{"compound": "amorphous In2O3", "system": "O atom (neighbours In at 2.02 Å (which has 6 O), In at 2.04 Å (5 O), In at 2.18 Å (6 O); 3.59 Å from the defect) at interstitial H (charge -1; as H on metal; nearest metals In at 1.8 Å, In at 2.2 Å, In at 2.8 Å, In at 3.4 Å and In at 3.5 Å)", "method": "LAK ΔSCF on r2SCAN geometries", "remark": "not checked against measurements; a learned potential made the glass; usually not the lowest form at this charge; without the cell's charged background, about 0.2 eV higher per unit of positive charge", "XPS chemical shift ΔEb of the O 1s level relative to its mean in the defect-free film [eV]": -0.32}
{"compound": "amorphous phase of InGaZnO4 (270 K/ps quench)", "system": "O atom (of a hydroxyl; neighbours Ga at 1.88 Å (which has 4 O), In at 2.24 Å (6 O), Zn at 2.25 Å (5 O); H at 1.001 Å; 1.0 Å from the defect) at interstitial H (charge +1; as a hydroxyl; nearest metals Ga at 2.3 Å, Ga at 2.7 Å, Zn at 2.7 Å, In at 2.8 Å and Zn at 3.0 Å)", "method": "HSE06 ΔSCF on r2SCAN geometries", "remark": "a learned potential made the glass; without the cell's charged background, about 0.2 eV higher per unit of positive charge", "XPS chemical shift ΔEb of the O 1s level relative to its mean in the defect-free film [eV]": 2.24}